C2H6* → C2H5* + H* on the N-terminated ε-TaN(10-11) surface by harmonic transition-state theory on RPBE//rev-vdW-DF2 → decadic logarithm of the forward rate coefficient in s⁻¹ at 200 °C 9.5, decadic logarithm of the forward rate coefficient in s⁻¹ at 300 °C 10.1, decadic logarithm of the forward rate coefficient in s⁻¹ at 400 °C 10.5, log10 of the site-normalized backward rate constant in s⁻¹ at unit coverages, 300 °C 5.5, log10 γ at 300 °C, γ = reaction probability per gas-surface collision -5.3
the reaction NH2* → NH* + H* on Si-terminated tetragonal MoSi2(112) precovered with 16.9 Si per nm², 1.24 nm² cell by rev-vdW-DF2 (remark: the layer has a lower arrangement that the search missed; the surface itself rearranges; the layer rearranges into a lower form than its reference) → r(N···H) of the scissile bond in the transition structure 1.43 Å, absolute value of the transition-state imaginary frequency, frozen slab 1358 cm⁻¹, total net Bader charge of the adsorbed species in the TS geometry -1.23 e
amorphous SiO2 film surface with an areal OH density of 4.1/nm², reaction O-H* + HfCl4 → O-HfCl3* + HCl at a full inhibitor layer of methanesulfonic acid (bound by MeSO3H + OH* → CH3SO3* + H2O; 3.4 per nm²), 1.45 nm² cell, gas at 10 Pa by transition-state theory on optB88-vdW//r2SCAN+rVV10 (remark: not checked against measurements; one patch of a glass that a learned potential made; the slab has a lower form; with estimated vibrations) → log10 of the rate constant from the adsorbed state in s⁻¹ at 250 °C -1.4
gas-phase dissociation GaCpMe → GaCp + CH3 by CCSD(T)//ωB97X-D3(BJ) (remark: not checked against measurements) → BDE at 0 K 0.24 eV
hydroxyl-covered (0001) plane of α-phase Al2O3 with 15.3 × 10¹⁴ bridging OH groups per cm², ordered monolayer of the aminosilane C14H16F17NSi (O-H* + R-SiMe2(NMe2) → O-SiMe2R* + HNMe2, R = 1H,1H,2H,2H-perfluorodecyl), 3.41 molecules per nm², 2 per cell by BEEF-vdW on rev-vdW-DF2 geometries (remark: this kind of calculation missed its lab check; such changes were mostly too negative) → Φ_coated − Φ_uncoated (step in E_vac at zero band bending) 2.40 eV
interstitial-type O defect in an electrode/dielectric/electrode stack of TiN(001) and amorphous ZrO2 with 5.2 more O per square nanometre, 1.9 Å from the electrode's outer plane at interface 1, 8.6×10¹³ per cm² by DFT-r2SCAN (remark: one site in one model) → ΔN_Bader of the electrode due to the defect (positive for electrons gained) -0.91, shortest bond length of the O atom, to Ti 1.99 Å, q_B(O), the net Bader charge -1.22 e
AlH3(N(CH3)3) adsorbed on W(110) by r2SCAN+rVV10//rev-vdW-DF2 (remark: the same calculation in rev-vdW-DF2 missed its lab check) → chemisorption or physisorption energy (negative if bound) -4.42 eV, formation energy ΔE_f with respect to solid aluminum and gaseous CH4, NH3 and H2 -1.49 eV
wurtzite-structure GaN with 8.33% of its cation sites occupied by Gd, (0001) film at -2% biaxial strain, one quasi-random Ga44Gd4N48 cell, single domain by DFT (LDA) (remark: not checked against measurements) → elastic modulus C11 345 GPa, elastic modulus C12 162 GPa, elastic modulus C13 124 GPa, elastic modulus C33 375 GPa, elastic modulus C44 78 GPa
wurtzite GaN [P63mc], Be on Ga's site, charge -1 by DFT-r2SCAN → Be off-site displacement Δr 0.01 Å
Si, substitutional Y dopant (YSi), charge 0, spin 1/2, about C1 symmetry, nucleus: Si with 4 Si at 2.35 to 2.36 Å, 5.32 Å from the atom with the most spin by DFT-HSE06 (remark: sensitive to the k-mesh) → Voronoi atomic spin population ρ 0.029 electrons, integrated s spin density inside the atomic PAW sphere 0.003 electrons, atomic p spin population ρ_p (PAW sphere) 0.012 electrons
bilayer of GaSe-type In2SSe (Se-In-In-S from the bottom) on InSe in AbbA BccB stacking, sites lettered from the bottom, anions in capitals, strained to a common lattice by DFT (LDA) (remark: not checked against measurements) → vacuum-aligned VBM (upper-side vacuum) -6.046 eV, energy of the conduction band bottom with the top-side vacuum level set to zero -4.943 eV
La/Al co-doped SrTiO3 perovskite (1 La replacing Sr and 1 Al replacing Ti per 4 f.u.), lowest arrangement found, (111) film clamped to the lattice of SrRuO3, space group P1, pseudocubic axes a ≤ b ≤ c by PBEsol on r2SCAN+rVV10 geometries (remark: this method missed its lab check; for one orientation of the dopants) → high-frequency dielectric constant along a 5.67, ion-clamped dielectric constant along b 5.77, clamped-ion dielectric constant in the c direction 5.74
P21/c-phase HfO2 with 3.12% of cation sites Y, 3.12% of cation sites Gd and 1.56% of O sites vacant to compensate charge, stress-free, one quasi-random Hf30YGdO63 cell by HSE06 on r2SCAN+rVV10 geometries (remark: not checked against measurements; 4f levels left out) → ΔE_HOMO relative to the polar Pca2_1 phase, aligned at the anions 0.03 eV, CBM position referenced to the CBM of the polar Pca21 phase, using anion alignment 0.17 eV
Ca-substituted Pbca HfO2 (antipolar orthorhombic), Ca/(all cations) = 3.12%, compensating O vacancy site fraction = 1.56%, clamped to the polar phase's (001) plane at +2% biaxial strain, in its own lowest orientation, one quasi-random Hf31CaO63 cell by DFT-r2SCAN (remark: not checked against measurements) → short lattice constant of the pseudocubic cell 4.945 Å, intermediate axis length of the pseudocubic unit cell 5.134 Å, length of the longest pseudocubic cell edge 5.356 Å
aqueous Ge–H oxidation of Ge, modeled by the cluster GeH(GeH3)F-H, with HO2⁻ as the oxidizing agent, 3 further explicit waters, etchant at 1 mol/L, multistep oxidation by PBE0-D3(BJ)/SMD//B3LYP-D4 (remark: this method missed its lab check; ωB97M-V's barriers for Ge and SiGe are far above those from measured etch rates) → Gibbs free energy barrier at 25 °C (largest rise from the reactants or any preceding minimum) 100.2 kJ/mol, log10 of the per-bond transition state theory rate in s⁻¹ at 25 °C in 1 M etchant -4.8
TiSi2O6 with an amorphous structure, one H2 molecule, at one cell's lowest site, centred 3.01 Å from the nearest atom of the undisturbed glass, closest contact H to O 2.72 Å, at rest by r2SCAN+rVV10 (remark: a learned potential made the glass) → highest harmonic frequency of the guest (host atoms fixed) 4330 cm⁻¹, harmonic wavenumber ν̃ of the 2nd highest guest mode in a rigid glass matrix 330 cm⁻¹, 3rd highest harmonic frequency from the guest-only partial Hessian 250 cm⁻¹, 4th highest harmonic vibrational wavenumber of the guest in the rigid glass 180 cm⁻¹, 5th highest harmonic vibrational wavenumber of the guest in the rigid glass 170 cm⁻¹